Calculated properties

alpha-Al2O3, osmium incorporated on the aluminum sublattice, charge +2, spin 3/2, about C3 symmetry, nucleus: Al with 6 O at 1.84 to 1.96 Å, 3.33 Å from the atom with the most spin, mean of 3 alike by PBEsol on HSE06 geometries (remark: the isotropic part lacks core polarization) -> a_iso(²⁷Al) 4.36 MHz, ²⁷Al dipolar hyperfine coupling b (A∥ = a_iso + 2b) 0.90 MHz
2H-AlN, gallium incorporated on the aluminum sublattice next to yttrium incorporated on the aluminum sublattice, charge +1, spin 1/2, about C1 symmetry, nucleus: Al with 4 N at 1.85 to 1.90 Å, 5.23 Å from the atom with the most spin by r²SCAN on HSE06 geometries (remark: the isotropic part lacks core polarization) -> a_iso(²⁷Al) 3.90 MHz, ²⁷Al dipolar hyperfine coupling b (A∥ = a_iso + 2b) -0.20 MHz